DFT results

| compound | case | functional | remark | Ru 3d5/2 BE (vs. E_F, one-point calibration to experiment) [eV] | binding energy offset of the ruthenium 3d5/2 photoemission peak from the substrate's own peak [eV] | initial-state component of the Ru 3d5/2 binding energy shift with respect to the substrate line [eV] | final-state component of the Ru 3d5/2 CLS (referenced to the substrate line) [eV] |
|---|---|---|---|---|---|---|---|
| (2×2)-O/Ru(0001) (0.25 ML, hcp hollow) | surface Ru atom (bonded to O and 9 Ru, and to Mo of the adsorbate; 1.2 Å below the adsorbate-free surface's top heavy atom; one of 3 alike) beside reacted MoCl5 (split into Cl4Mo (on Ru) and Cl (on Ru)), adsorption density 0.99 nm⁻² | r2SCAN ΔSCF on r2SCAN+rVV10 geometries | its lab check passed, but had no case like this; other products may be lower | 280.12 | 0.12 | 0.09 | 0.03 |